Simulation summary

With transition-state theory on r2SCAN+rVV10, we obtain for trimethylgallium adsorbed on a full inhibitor layer of (dimethylamino)trimethylsilane (bound by SiMe3(NMe2) + H* → SiC3H9* + C2H7N; 2.8 per nm²), less one molecule per cell, on amorphous SiO2 with 4.1 OH/nm² (slab cell with a surface area of 1.45 nm²) (remark: not checked against measurements; one patch of a glass that a learned potential made; the slab has a lower form; with estimated vibrations) a log10 of the molecular desorption rate constant in s⁻¹ at 150 °C of 11.7.

With transition-state theory on optB88-vdW//r2SCAN+rVV10, we obtain for bis(ethylcyclopentadienyl)ruthenium adsorbed on a full inhibitor layer of butanoic acid (bound by nPrCOOH → C4H7O2* + ½ H2; 6.1 per nm²), less one molecule per cell, on pristine Cu(111) (slab cell with a surface area of 1.48 nm²) (remark: not checked against measurements; the inhibitors move aside, over an unknown barrier; with estimated vibrations) a log10 of the molecular desorption rate constant in s⁻¹ at 150 °C of 10.6, a log10 of the molecular desorption rate constant in s⁻¹ at 250 °C of 12.1 and a log10 of the molecular desorption rate constant in s⁻¹ at 350 °C of 13.1.

With transition-state theory on optB88-vdW//r2SCAN+rVV10, we obtain for tricarbonyl(trimethylenemethane)ruthenium adsorbed on a full inhibitor layer of aniline (bound by aniline → C6H6N* + ½ H2; 3.5 per nm²) on W(110) surface covered by half a monolayer of oxygen on triply coordinated sites in a (2×1) pattern (slab cell with a surface area of 1.70 nm²) (remark: not checked against measurements; with estimated vibrations) a log10 of the molecular desorption rate constant in s⁻¹ at 150 °C of 12.4.

With transition-state theory on r2SCAN+rVV10, we obtain for MoOCl4 adsorbed on Si(100)-(2×1) with two Cl per dimer, one on each dimer atom (slab cell with a surface area of 1.18 nm²) (remark: not checked against measurements) a log10 of the molecular desorption rate constant in s⁻¹ at 150 °C of 12.5.

With transition-state theory on optB88-vdW//r2SCAN+rVV10, we obtain for tricarbonyl(trimethylenemethane)ruthenium adsorbed on a full inhibitor layer of diethyl disulfide (bound by Et2S2 → 2 C2H5S*; 2.5 per nm²) on pristine Ru(0001) (slab cell with a surface area of 1.57 nm²) (remark: not checked against measurements; with estimated vibrations) a log10 of the molecular desorption rate constant in s⁻¹ at 150 °C of 12.8.

With transition-state theory on ωB97M-V//r2SCAN+rVV10, we obtain for (cyclopentadienyl)tris(dimethylamido)hafnium adsorbed on a full inhibitor layer of octylphosphonic acid (bound by OctPO3H2 + OH* → PC8H17O3* + H* + H2O; 5.0 per nm²) on amorphous HfO2 with 6.7 OH per nm² (1.19 nm² cell) (remark: not checked against measurements; one patch of a glass that a learned potential made; the reference layer relaxed to a lower form; with estimated vibrations) a log10 of the molecular desorption rate constant in s⁻¹ at 150 °C of 11.7.

Calculations on tetrakis(dimethylamido)hafnium adsorbed on a full inhibitor layer of benzoic acid (bound by PhCOOH + NH2* → C7H5O2* + NH3; 4.3 per nm²), less one molecule per cell, on amorphous Si3N4 film surface with NH2 and NH site densities of 4.3 and 4.3 nm⁻², respectively (slab cell with a surface area of 1.16 nm²) with transition-state theory on ωB97M-V//r2SCAN+rVV10 (remark: not checked against measurements; one patch of a glass that a learned potential made; the slab has a lower form; with estimated vibrations) yield a log10 of the molecular desorption rate constant in s⁻¹ at 150 °C of 10.6 and a log10 of the molecular desorption rate constant in s⁻¹ at 250 °C of 12.3.

Calculations on Mo(CO)6 adsorbed on a full inhibitor layer of pivalic acid (bound by tBuCOOH → C5H9O2* + ½ H2; 3.9 per nm²) on clean (100)-oriented TiN surface (slab cell with a surface area of 1.78 nm²) with transition-state theory on optB88-vdW//r2SCAN+rVV10 (remark: not checked against measurements; its electronic state is in doubt; the reference layer relaxed to a lower form; with estimated vibrations) yield a log10 of the molecular desorption rate constant in s⁻¹ at 150 °C of 11.5, a log10 of the molecular desorption rate constant in s⁻¹ at 250 °C of 12.4 and a log10 of the molecular desorption rate constant in s⁻¹ at 350 °C of 13.1.

With transition-state theory on optB88-vdW//r2SCAN+rVV10, we obtain for H2O adsorbed on a full inhibitor layer of (dimethylamino)trimethylsilane (bound by SiMe3(NMe2) + H* → SiC3H9* + C2H7N; 2.8 per nm²) on wurtzite CoO(0001) with 5.7 bridging OH per nm² (a model of native cobalt oxide) (slab cell with a surface area of 1.40 nm²) (remark: r2SCAN+rVV10 missed its lab check on layers' densities and losses; includes a rearrangement of the surface; this method nearly closes the oxide's gap) a log10 of the molecular desorption rate constant in s⁻¹ at 150 °C of 12.2.

Calculations on Mo(CO)6 adsorbed on rutile SnO2(110) terminated by 4.7 terminal and 4.7 bridging OH groups per nm² (slab cell with a surface area of 1.29 nm²) with transition-state theory on optB88-vdW//r2SCAN+rVV10 (remark: not checked against measurements; sensitive to the slab's thickness) yield a log10 of the molecular desorption rate constant in s⁻¹ at 150 °C of 11.9 and a log10 of the molecular desorption rate constant in s⁻¹ at 250 °C of 12.8.